## the reaction Rh(CH2CHCH2)(CO)2* → Rh(CO)2* + CH2CHCH2* on Rh(111) precovered with 7.9 O per nm², 1.01 nm² cell
harmonic transition-state theory on r2SCAN+rVV10//rev-vdW-DF2 results
remark: the same calculation in rev-vdW-DF2 missed its lab check on clean surfaces' barriers; the layer rearranges into a higher form than its reference, and a lower one may exist; the search may have missed a lower arrangement of the layer; DFT didn't follow the whole path; the slab's lower magnetic state isn't used; may be too fast, as any rise to the separated fragments isn't counted
log10 of the forward rate constant in s⁻¹ (200 °C): -6.1
log10 of the forward rate constant in s⁻¹ (300 °C): -2.9
log10 of the forward rate constant in s⁻¹ (400 °C): -0.7
log10 of the reaction probability per collision from the gas (300 °C, if the layer doesn't block it): -0.2

## the reaction Mo((CH3)3CN)2Cl2* → Mo((CH3)3CN)Cl2* + (CH3)3CN* on Mo(110) precovered with 11.4 O per nm², 1.75 nm² cell
harmonic transition-state theory on optB88-vdW//rev-vdW-DF2 results
remark: the same calculation in rev-vdW-DF2 missed its lab check on clean surfaces' barriers; the layer rearranges into a higher form than its reference, and a lower one may exist; it may split as it lands; the layer has a lower arrangement that the search missed; may be too fast, as any rise to the separated fragments isn't counted
log10 of the forward rate constant in s⁻¹ (200 °C): 4.9
log10 of the forward rate constant in s⁻¹ (300 °C): 6.4
log10 of the forward rate constant in s⁻¹ (400 °C): 7.5